Computed values

A neutral Si vacancy (site 2 of 2) in SnSi6C7 (#146) (28-site supercell) was studied in DFT-PBEsol (remark: doubtful), where its calculated widest band gap in the vicinity of the Fermi level equals 0.581 eV.

A neutral Zn vacancy (site 5 of 7) in MgZn7O8 (Cm) (32-atom cell) was studied in DFT-HSE06, where its calculated widest band gap in the vicinity of the Fermi level equals 1.896 eV, its calculated ε(lowest unoccupied) − ε(highest occupied) equals 0.339 eV, its net spin magnetization integrated over the cell equals 2 μB and its maximum atom-resolved spin moment equals 0.547 μB.

Al substituting for Zn (site 2 of 3) in Mg2Zn5O7 (R-3m) (20% Al) was studied in DFT-HSE06, where its calculated widest band gap in the vicinity of the Fermi level equals 0.313 eV and its calculated ε(lowest unoccupied) − ε(highest occupied) equals 0.000 eV.

Sn on the Al site in Sr2AlBiO6 (#14) (1/4 substitution) was studied in DFT-HSE06, where its calculated widest band gap in the vicinity of the Fermi level equals 2.187 eV and its calculated ε(lowest unoccupied) − ε(highest occupied) equals 0.000 eV.

N on the O site in Ba2TiSnO6 (#225) (1/24 substitution) was studied in DFT-HSE06 (remark: doubtful: the run may have ended in a false, metastable or unconverged electronic or spin state), where its calculated widest band gap in the vicinity of the Fermi level equals 2.839 eV and its calculated ε(lowest unoccupied) − ε(highest occupied) equals 0.000 eV.

A neutral Cd interstitial in BaCdOSe (#186) (32-site supercell) was studied in RS-DDH (remark: doubtful), where its calculated widest band gap in the vicinity of the Fermi level equals 1.469 eV.

Within DD-RSH-CAM, a neutral Sr-on-Ba antisite in Ba2SrB2O6 (C2/m) (33-atom cell) is found to have a calculated widest band gap in the vicinity of the Fermi level of 7.224 eV and a calculated ε(lowest unoccupied) − ε(highest occupied) of 7.224 eV.

N on the S site in a sheet of ordered GaSe0.5S0.5 (1/8 substitution) was studied in DFT-HSE06, where its calculated widest band gap in the vicinity of the Fermi level equals 1.552 eV, its calculated ε(lowest unoccupied) − ε(highest occupied) equals 1.032 eV, its net spin magnetization integrated over the cell equals 1 μB and its maximum atom-resolved spin moment equals 0.487 μB.

Within RS-DDH+SOC, Sn4PtS10 (P-3m1) is found to have a calculated widest band gap in the vicinity of the Fermi level of 1.585 eV and a calculated ε(lowest unoccupied) − ε(highest occupied) of 1.585 eV.

Within DFT-HSE06, neutral antisite Se on the S sublattice in Pb7S2Se2Te3 (#12) (42-site supercell) is found to have a calculated widest band gap in the vicinity of the Fermi level of 0.887 eV and a calculated ε(lowest unoccupied) − ε(highest occupied) of 0.887 eV.

A neutral As vacancy (site 1 of 2) in K2As3 (Fmmm) (30-atom cell) was studied in DFT-r2SCAN, where its calculated widest band gap in the vicinity of the Fermi level equals 0.429 eV and its calculated ε(lowest unoccupied) − ε(highest occupied) equals 0.103 eV.

Au on the Mo site in ε-MoO3 (1/8 substitution) was studied in HISS, where its calculated widest band gap in the vicinity of the Fermi level equals 2.558 eV, its calculated ε(lowest unoccupied) − ε(highest occupied) equals 2.558 eV, its net spin magnetization integrated over the cell equals 1 μB and its maximum atom-resolved spin moment equals 0.912 μB. Experimentally, undoped MoO3 (Pnma) has a band gap of 2.9 eV.